The O-O pair (O_i–O_i) in quartz (SiO2) (P3221) (charge -1, spin 1/2, about C1 symmetry, nucleus: O with 1 O at 1.31 Å and 1 Si at 2.03 Å, part of the defect and with the most spin) was studied in PBEsol on HSE06 geometries, where its isotropic ¹⁷O hyperfine coupling a equals -21.9 MHz, its axial ¹⁷O hyperfine coupling b (A∥ = a + 2b) equals -83.5 MHz and its net spin on the atom (in its Voronoi cell) equals 0.487 electrons.

A Ni substitutional on Hf in monoclinic HfO2 (charge +2, spin 1, about C1 symmetry, nucleus: O with 1 Ni at 1.94 Å and 2 Hf at 2.33 to 2.48 Å, with the most spin) was studied in PBEsol on HSE06 geometries (remark: a lower, rearranged state exists), where its isotropic ¹⁷O hyperfine coupling a equals -14.2 MHz, its axial ¹⁷O hyperfine coupling b (A∥ = a + 2b) equals -34.8 MHz, its quadrupole coupling eQVzz/h of ¹⁷O equals -3.65 MHz and its net spin on the atom (in its Voronoi cell) equals 0.661 electrons.